Simulation summary

monoclinic Ag2BiAsO6 in C2 by PBEsol (remark: doubtful: the cell and its end members may not have kept one structure) => excess enthalpy over a mechanical mixture of C2/m AgAsO3 and C2/m AgBiO3 17.97 meV per atom